DFT results

| compound | space group | system | theory | remark | result |
|---|---|---|---|---|---|
| clean CoSi2(111) surface with Si–Co–Si trilayer termination | - | surface Si atom (bonded to 3 Co and 3 Si, and to Br of the adsorbate; level with the adsorbate-free surface's top heavy atom; one of 2 alike) beside reacted Br2 (split into 2 × Br (on Co and Si)), coverage 0.91 per nm² | r²SCAN on r²SCAN+rVV10 geometries | other products may be lower | ground-state Bader charge of Si 0.83 e; Bader charge on Si in the core-hole state, including the charge of the hole -0.13 e; range (max − min) of Si 2p3/2 shifts over like atoms in the initial-state approximation 0.10 eV |
| Si(111):H with a single H on every topmost Si atom | - | surface Si atom (bonded to 3 Si, and to C of the adsorbate; 0.1 Å above the adsorbate-free surface's top heavy atom) beside reacted C2H4 (turned into C2H5 (with H from the slab, on Si)), coverage 0.87 per nm² | r²SCAN on r²SCAN+rVV10 geometries | other products may be lower | ground-state Bader charge of Si 0.84 e; Bader charge on Si in the core-hole state, including the charge of the hole -0.80 e |
| amorphous SiO2 with 4.1 OH per nm² | - | Si atom (in Cl2Si; bonded to 2 Cl, and to O and Si of the surface) of reacted SiCl2 (inserted into a surface Si-O bond), coverage 0.69 per nm² | r²SCAN on r²SCAN+rVV10 geometries | one small patch, and a learned potential made the glass; the surface is metastable, as it has a lower form; other products may be lower | ground-state Bader charge of Si 2.11 e; Bader charge on Si in the core-hole state, including the charge of the hole 1.66 e; Bader electrons gained by the adsorbate upon core-hole creation (overestimates the charge transfer) 0.77 |
| gaseous fluorotrimethylsilane (SiMe3F) | - | Si atom (bonded to F and 3 C), isolated molecule | r²SCAN on r²SCAN+rVV10 geometries | - | ground-state Bader charge of Si 2.92 e; Bader charge on Si in the core-hole state, including the charge of the hole 2.18 e |
| pristine AlN (10-10) facet | - | Si atom (in C4H12NSi; bonded to 2 C and N, and to N of the surface) of reacted SiMe3(NMe2) (split into C4H12NSi (on Al and N) and CH3 (on Al)), coverage 1.08 per nm² | r²SCAN on r²SCAN+rVV10 geometries | other products may be lower | ground-state Bader charge of Si 2.88 e; Bader charge on Si in the core-hole state, including the charge of the hole 2.22 e; Bader electrons gained by the adsorbate upon core-hole creation (overestimates the charge transfer) 0.38 |
| (0001) surface of β-Si3N4 with NH2 and NH coverages of 6.0 and 6.0 nm⁻² | - | surface Si atom (bonded to 3 N, and to O of the adsorbate; 1.4 Å below the adsorbate-free surface's top heavy atom) beside reacted atomic O (turned into H2NO (with NH2 from the slab, on Si)), coverage 0.67 per nm² | r²SCAN on r²SCAN+rVV10 geometries | other products may be lower | ground-state Bader charge of Si 3.11 e; Bader charge on Si in the core-hole state, including the charge of the hole 3.14 e |
| 4H-silicon carbide | - | S_C, 4H polytype, charge +2, on the C site with 4 Si at 1.88 to 1.90 Å, atom: Si with 3 C at 1.83 to 1.84 Å and 1 S at 2.18 Å, 2.2 Å from the defect | r2SCAN | - | ground-state Bader charge of Si 2.72 e; Si Bader charge variation ΔQ with respect to the perfect lattice -0.02 e |
| clean C54-TiSi2(001) slab | - | surface Si atom (bonded to 2 Si and 4 Ti, and to C of the adsorbate; 0.2 Å above the adsorbate-free surface's top heavy atom) beside reacted InMe3 (split into C2H6In (on Si and Ti) and CH3 (on Si)), coverage 0.64 per nm² | r²SCAN on r²SCAN+rVV10 geometries | the thin slab distorts; the surface is metastable, as it has a lower form; other products may be lower | ground-state Bader charge of Si 0.21 e; Bader charge on Si in the core-hole state, including the charge of the hole -0.53 e |
| beta-gallium oxide | - | O_i–Si_Ga, charge +1, on the Ga site with 4 O at 1.84 to 1.87 Å and the O site with 3 Ga at 1.84 to 1.94 Å, atom: Si with 4 O at 1.63 to 1.65 Å, part of the defect | r2SCAN | - | ground-state Bader charge of Si 3.21 e |
| am-InGaZnO4 with a surface OH concentration of 6.9 per nm² | - | Si atom (bonded to 3 H and N; one of 2 alike) of intact adsorbed trisilylamine, coverage 0.86 per nm² | r²SCAN on r²SCAN+rVV10 geometries | one small patch, and a learned potential made the glass; the surface is metastable, as it has a lower form; at best metastable, as a reacted form is lower | ground-state Bader charge of Si 2.72 e; Bader charge on Si in the core-hole state, including the charge of the hole 2.05 e; Bader electrons gained by the adsorbate upon core-hole creation (overestimates the charge transfer) 0.10; range (max − min) of Si 2p3/2 shifts over like atoms in the initial-state approximation 0.17 eV |
| clean (110) surface of tungsten | - | Si atom (in ClSi; bonded to Cl, and to 3 W of the surface) of the adsorbed product of the step SiH2Cl2 → SiH2Cl* + Cl*, coverage 0.88 per nm² | r²SCAN on r²SCAN+rVV10 geometries | the product may have lower forms | ground-state Bader charge of Si 1.11 e; Bader charge on Si in the core-hole state, including the charge of the hole 0.25 e; Bader electrons gained by the adsorbate upon core-hole creation (overestimates the charge transfer) 1.62 |
| ZrO2(-111) (monoclinic, clean surface) | - | Si atom (in Cl2HSi; bonded to H and 2 Cl, and to O of the surface) of reacted SiHCl3 (split into Cl2HSi (on O and Zr) and Cl (on Zr)), coverage 0.75 per nm² | r²SCAN on r²SCAN+rVV10 geometries | other products may be lower | ground-state Bader charge of Si 2.90 e; Bader charge on Si in the core-hole state, including the charge of the hole 2.44 e; Bader electrons gained by the adsorbate upon core-hole creation (overestimates the charge transfer) 0.33 |
| zirconium nitride | Fm-3m, #225 | migration of the Si interstitial | r2SCAN | - | Bader charge of Si in the lowest-energy configuration -0.62 e; μ(Si) in the lowest-energy state 0.0 μB; defect-induced volume change upon relaxation, lowest-energy state 22.5 Å^3; d_min(Si-N) in the lowest-energy configuration 1.72 Å |
| Ru(0001) slab with an ordered (2×2) overlayer of O adatoms in threefold hcp positions (¼ monolayer) | - | Si atom (bonded to 2 N and 2 C) of intact adsorbed SiMe2(NMe2)2, coverage 0.99 per nm² | r²SCAN on r²SCAN+rVV10 geometries | - | ground-state Bader charge of Si 2.94 e |
| Si2N2O | Cmc21 | B on Si's site, charge -1, atom: Si with 1 O at 1.63 Å and 3 N at 1.71 to 1.74 Å, 2.8 Å from the defect | r2SCAN | - | ground-state Bader charge of Si 3.12 e; Si Bader charge variation ΔQ with respect to the perfect lattice -0.01 e |
| HfSiO4 | I41/amd | vacancy of Hf, charge -2 | r2SCAN | - | Bader atomic charge at a single Si site (distance to defect centre: 2.9 Å) 3.19 e; Bader atomic charge at a single Si site (distance to defect centre: 3.0 Å) 3.18 e; Bader atomic charge at a single Hf site (distance to defect centre: 3.5 Å) 2.72 e; Bader atomic charge at a single Si site (distance to defect centre: 3.5 Å) 3.17 e; avg. Bader charge (3 Hf sites, 3.6 Å from defect center) 2.71 e; avg. Bader charge (2 Si sites, 3.6 Å from defect center) 3.17 e |
| bare NiSi(010), in the setting Pnma, whose b is the shortest axis | - | surface Si atom (bonded to 4 Ni and Si, and to C of the adsorbate; 0.2 Å above the adsorbate-free surface's top heavy atom) beside reacted AlEt3 (split into C4H10Al (on Ni) and C2H5 (on Si)), coverage 0.89 per nm² | r²SCAN on r²SCAN+rVV10 geometries | the thin slab distorts; the surface is metastable, as it has a lower form; other products may be lower | ground-state Bader charge of Si 0.93 e; Bader charge on Si in the core-hole state, including the charge of the hole -0.02 e |
| (0001) face of alpha-phase Al2O3, fluorinated to 15.3 bridging F per nm² | - | Si atom (in SiH2; bonded to 2 H, and to F and Al of the surface) of reacted SiH2 (turned into FH2Si (with F from the slab, on Al)), coverage 0.73 per nm² | r²SCAN on r²SCAN+rVV10 geometries | other products may be lower | ground-state Bader charge of Si 1.53 e; Bader charge on Si in the core-hole state, including the charge of the hole 1.26 e; Bader electrons gained by the adsorbate upon core-hole creation (overestimates the charge transfer) 0.40 |